K2YNpTe4 (P2/m) was studied in r2SCAN+rVV10, where its number of electrons in occupied 5s states per Te atom equals 1.7, its VBM-referenced center of mass of the occupied Te 5s partial DOS equals -10.48 eV, its number of electrons in occupied 5p states per Te atom equals 4.8 and its VBM-referenced center of mass of the occupied Te 5p partial DOS equals -2.08 eV.
Within r2SCAN+rVV10, C6H12CuN2O4 (P21/c) is found to have an average Bader volume of N of 10.1 Å3, an average Bader volume of H of 5.4 Å3, an average Bader volume of Cu of 10.2 Å3, an average Bader volume of C of 7.0 Å3 and an average Bader volume of O of 15.6 Å3.
Within r2SCAN, monoclinic La3Ni4Ga2 (C2/m) is found to have an elastic stiffness constant C11 of 104 GPa, an elastic stiffness constant C12 of 67.7 GPa, an elastic stiffness constant C13 of 71.4 GPa, an elastic stiffness constant C22 of 138 GPa, an elastic stiffness constant C23 of 68.0 GPa and an elastic stiffness constant C33 of 118 GPa.
trigonal Rb3NaZn2F8 (P-3m1) was studied in r2SCAN, where its convex hull distance ΔE_hull equals 61 meV/atom, its atomisation energy per atom equals 3.74 eV/atom and its mass per unit volume equals 3.85 g/cm³.